First-principles data

The point defect Rh_{Cu} in Cu2O2Sr (I41/amd, tetragonal) (substituted fraction x = 1/12) was studied in HSE06 (remark: doubtful: the run may have ended in a false, metastable or unconverged electronic or spin state), where its theoretical max. energy gap near E_F equals 0.915 eV, its theoretical occupied-unoccupied gap equals 0.915 eV, its net spin magnetic moment per cell equals 0.000 μB and its maximum atom-resolved spin moment equals 0.288 μB. When undoped Cu2O2Sr (tetragonal, I41/amd) is measured, the band gap is 3.3 eV (direct).
A nanosheet of BrIn4S5 (dopants far apart) was studied in TM (remark: doubtful: it includes the strain energy of another functional's geometry), where its E(pair) − E(isolated defects) equals 0.109 eV.
Within HSE06, a (0001)-oriented surface of Rh3Ru (P63/mmc, hexagonal) (4.3 Å thick layer) (remark: doubtful) is found to have an electronic DOS in a window of about ±0.2 eV centered on the Fermi energy of 1.062 states/eV per atom.
Within MACE-MPA-0 (machine-learned potential), GeOSr3 (Imma, orthorhombic) is found to have a modulus of rigidity (Hill average) of 28.35 GPa, a Young's modulus (Voigt–Reuss–Hill average) of 70.97 GPa, a Voigt-Reuss-Hill Poisson ratio ν_VRH of 0.252, a v_L (polycrystal) of 4.346 km/s, a v_t (polycrystal) of 2.503 km/s and an elastic-constant Debye temperature T_D of 280.0 K.
The neutral point defect Vac_{Al} (next to 6 Al, 2 Pt, 2 Rh and 4 Ru) in Al3PtRhRu (Amm2, orthorhombic) (24 atoms/cell) was studied in HISS, where its electronic DOS in a window of about ±0.4 eV centered on the Fermi energy equals 0.151 states/eV per atom.
Within r²SCAN+rVV10, a neutral I interstitial in BaFeO6I (P312) (27-atom cell) (remark: not the ground state) is found to have a net spin magnetic moment per cell of 14 μB and a maximum atom-resolved spin moment of 3.938 μB.
Si substituting for Ge (5-fold site) in LaNiGe3 (I4mm) (1 in 15) was studied in TM (remark: doubtful: it includes the strain energy of another functional's geometry), where its ΔE_sub equals -0.06 eV.
Within r2SCAN, the neutral point defect Vac_{Rh} in Ca2Rh3Zn (R-3m, rhombohedral) (24 atoms/cell) is found to have an electronic DOS in a window of about ±0.4 eV centered on the Fermi energy of 0.698 states/eV per atom.
Within r2SCAN, a (010)-oriented surface of silver antimony telluride (C2/m, monoclinic) (4.3 Å thick layer) is found to have an E_vac − E_CBM of 3.57 eV.
The point defect As_{Se} in Hg4SSe2Te (Pmm2, orthorhombic) (substituted fraction x = 1/8) was studied in HSE06 (remark: doubtful: it includes the strain energy of another functional's geometry), where its ΔE_sub equals 1.46 eV.
Within HSE06+D3, Sn2Mo2S5Se3 (Cm) is found to have an average layer-to-layer distance of 6.396 Å.
The neutral point defect Al_{Nb} (next to 1 C and 3 N) in AlC2N2Nb3 (P3m1, trigonal) (32-atom supercell, referenced to the pure elements) was studied in rMS-RPBEl (remark: doubtful: it includes the strain energy of another functional's geometry), where its defect formation enthalpy ΔH_f equals -1.04 eV.
Within PET-MAD-S 1.6 (machine-learned potential), the point defect In_{Ga} (site 2 of 2) in Al3Ga4P7 (Imm2, orthorhombic) (substituted fraction x = 1/8) is found to have a ΔE_sub of 0.43 eV.
Within HSE06, AuInBi (P63mc) is found to have an electronic DOS in a window of about ±0.2 eV centered on the Fermi energy of 0.418 states/eV per atom.
A (11-20)-oriented surface of CdPb2STe2 (P-3m1, trigonal) (6.5 Å thick layer) was studied in EV93, where its ionization potential (IP) equals 4.16 eV.
Within HSE06, Sc substituting for Y in YVO4 (I41/amd) (1 in 6) is found to have a theoretical max. energy gap near E_F of 4.513 eV and a theoretical occupied-unoccupied gap of 4.513 eV. Measurements on undoped YVO4 (I41/amd) find a band gap of 3.8 eV.
Ni substituting for Al in BaLaAl2Ge2 (P-3m1) (1 in 8) was studied in HSE06, where its electronic DOS in a window of about ±0.4 eV centered on the Fermi energy equals 0.355 states/eV per atom.
Within HSE12, Sr2Ir3PtGa4 (P-4m2) is found to have an electronic DOS in a window of about ±0.4 eV centered on the Fermi energy of 0.269 states/eV per atom.
Within PBEsol, ScAgSe2 (P212121) is found to have a cell volume per atom of 21.3 A^3/atom.
Within rVV10, the neutral point defect Vac_{Cu} in Cu2LaO4S2Sb2 (I4/mmm, tetragonal) (44-atom supercell, referenced to the pure elements) is found to have a defect formation enthalpy ΔH_f of 0.78 eV.
Within PBEsol, the point defect Si_{Ti} in AgTi2 (I4/mmm, tetragonal) (substituted fraction x = 1/18) is found to have a ΔE_sub of -0.82 eV.
Within LDA, a (100)-oriented surface of Ni2YZn4 (I4/mmm, tetragonal) (9.5 Å thick layer) (remark: doubtful: it includes the strain energy of another functional's geometry) is found to have a surface energy of 1.59 J/m2.
A slab cut parallel to the (100) plane of CaCuP2 (film thickness ~10 Å, plane indexed on the ordered lattice, La replacing the outermost Ca atoms) was studied in HSEsol, where its vacuum work function equals 4.12 eV.
In5GaSe6 (Cm) was studied in HSE06+D3, where its cell volume per atom equals 29.3 A^3/atom.